{"formula": "dinickel silicide", "sg": "Pnma, no. 62", "case": "interstitial B diffusion", "xc": "PBEsol on rescaled r2SCAN geometries", "remark": "not checked against measurements; reaching this path from the most stable site may cost more", "migration energy Em along [010] excluding zero-point energy [eV]": 0.56, "energy barrier for [010] diffusion with zero-point vibrational energy from r2SCAN [eV]": 0.53}